DFT results

formula, symmetry, case, theory, remark, result
As3Bi2GaIn4, No. 44, -, DFT (PBEsol), -, density of states N(E) averaged over approximately EF ± 0.2 eV 0.468 states/eV per atom
Ta2GaC, P63/mmc, at 15 GPa, DFT (PBEsol), -, density of states N(E) averaged over approximately EF ± 0.2 eV 0.341 states/eV per atom
CrFe2NZn, No. 123, -, DFT (LDA), -, density of states N(E) averaged over approximately EF ± 0.2 eV 1.024 states/eV per atom; spin polarization near EF 19.11 %; highest spin magnetic moment among all atomic sites 0.992 Bohr magnetons
C2Sc, No. 12, -, DFT (LDA), -, density of states N(E) averaged over approximately EF ± 0.2 eV 0.108 states/eV per atom
AgMgPd2, No. 123, -, hybrid DFT (HSE06), -, density of states N(E) averaged over approximately EF ± 0.2 eV 0.208 states/eV per atom; average electron speed at the Fermi level 9.008 10⁵ m/s
oP10-iron tetraboride, -, +2% uniaxial strain along [010], MS2, -, density of states N(E) averaged over approximately EF ± 0.2 eV 0.287 states/eV per atom
CrIr6Zr, No. 123, -, DFT (PBEsol), -, density of states N(E) averaged over approximately EF ± 0.2 eV 0.677 states/eV per atom; spin polarization near EF 23.75 %; highest spin magnetic moment among all atomic sites 0.925 Bohr magnetons; magnetocrystalline anisotropy K per atom (K > 0 for an easy axis) -0.176 meV/atom; Ku -1.959 MJ/m³; orbital magnetic moment of the most magnetic element 0.016 Bohr magnetons
CrSn3, I4/mmm, -, r²SCAN+rVV10, -, density of states N(E) averaged over approximately EF ± 0.2 eV 0.462 states/eV per atom; spin polarization near EF 12.33 %; highest spin magnetic moment among all atomic sites 4.324 Bohr magnetons
N3Ti2Y, No. 139, -1% biaxial strain in the (001) plane, DFT (r2SCAN), "doubtful: the average over energy may be far from the value at the Fermi level itself, and can even change the other way", density of states N(E) averaged over approximately EF ± 0.2 eV 0.390 states/eV per atom
C3Ti2Zr2, No. 12, +3% shear strain between [001] and [010], SCAN+rVV10, -, density of states N(E) averaged over approximately EF ± 0.2 eV 0.388 states/eV per atom
AlCu4Lu5, No. 123, -, DFT (r2SCAN), -, density of states N(E) averaged over approximately EF ± 0.2 eV 0.542 states/eV per atom; Voigt–Reuss–Hill shear modulus 43.37 GPa; Young's modulus (Voigt–Reuss–Hill average) 110.7 GPa; elastic tensor component C11 127.9 GPa; elastic tensor component C12 55.56 GPa; elastic tensor component C13 63.11 GPa
Ge3SiSn6, No. 44, at 1 GPa, r²SCAN+SOC, -, density of states N(E) averaged over approximately EF ± 0.2 eV 0.065 states/eV per atom